Compound & Space group & System & Method & Remark & Result & lab value \\
\hline
S$_{3}$W & Pm-3m, No. 221 & (001) biaxial strain, ε = +3% & optB88-vdW & doubtful & energy relative to the unstrained cell 29.70 meV/atom & - \\
InGaTe2 & R3m & - & SevenNet-0+D3(BJ) (machine-learned potential) & - & energy of formation -0.3 eV per atom & - \\
GeNiPt$_{3}$Si$_{3}$ & Pm, No. 6 & - & DFT (PBEsol) & - & volume 14 Å³ per atom & - \\
parascandolaite (F$_{3}$KMg) & - & (110) biaxial strain, ε = -1% & RPBE & - & calculated band gap 7.0 eV & - \\
CrCuFeGa & P4mm, No. 99 & - & DFT (PBE) & - & calculated band gap 0.0 eV & - \\
wurtzite AsGa & P6$_{3}$mc, No. 186 & - & GW (G0W0@PBE) & - & calculated band gap 1.3 eV & AsGa (cubic, F-43m): band gap 1.42 eV (direct) \\
AgCuF$_{4}$Na & Pc, No. 7 & - & DFT-LDA & - & energy of formation -1.8 eV per atom & - \\
θ-Al$_{2}$Cu & I4/mcm, No. 140 & at p = 3 GPa & DFT (PBEsol) & - & lattice constant a 5.945 Å; lattice constant c 4.790 Å; density 4.611 g/cm³; mean distance to the nearest neighbour 2.490 Å; shortest distance from Cu to its first shell of neighbours 2.395 Å; longest distance from Cu to its first shell of neighbours 2.537 Å & Al2Cu (θ, I4/mcm) at ambient pressure: density 4.36 g/cm³; Al2Cu (tetragonal, I4/mcm) at ambient pressure: a = 6.052, c = 4.878 Å \\